DFT (r2SCAN) gives Cs3NbF7 (space group Cm) an E<sub>form</sub> of -3.17 eV atom⁻¹.

DFT (r2SCAN) predicts that Au<sub>3</sub>PtZr<sub>2</sub> (space group P4mm, no. 99) has an E<sub>form</sub> of -0.81 eV atom⁻¹.

r²SCAN+rVV10 predicts that InTlCs<sub>2</sub>Br<sub>6</sub> (space group Fm-3m, no. 225) has an E<sub>form</sub> of -1.45 eV atom⁻¹.

r²SCAN+U predicts that MnCr<sub>3</sub>P<sub>6</sub>O<sub>24</sub> (space group P1, no. 1) has an E<sub>form</sub> of -2.14 eV atom⁻¹.

r²SCAN+rVV10 gives C7H8N4 (space group P21212) an E<sub>form</sub> of 0.00 eV atom⁻¹.

DFT (r2SCAN) predicts that Na6UMo4O18 (space group P-1) has an E<sub>form</sub> of -2.36 eV atom⁻¹.

DFT (r2SCAN) gives Au<sub>4</sub>Ag<sub>4</sub>Mn (space group I4/mmm, no. 139) an E<sub>form</sub> of -0.08 eV atom⁻¹.

DFT (r2SCAN) predicts that RaPbF6 (space group R-3) has an E<sub>form</sub> of -2.95 eV atom⁻¹.